Calculated properties

According to rev-vdW-DF2, SiH3/IrSi(011) (b < a < c setting, Si-terminated) with 10.2 F/nm² preadsorbed (1.57 nm² cell) (remark: the surface itself rearranges; the layer rearranges into a lower form than its reference; an adsorbed state may be short-lived; the layer has a lower arrangement that the search missed; the search may have missed a lower arrangement of the layer; may include a further rebuilding of the surface) has a minimum adsorbate–surface Si–Ir distance of 2.37 Å, a minimum adsorbate–surface H–Ir distance of 1.64 Å and a largest Si-H bond length inside the adsorbate of 1.84 Å.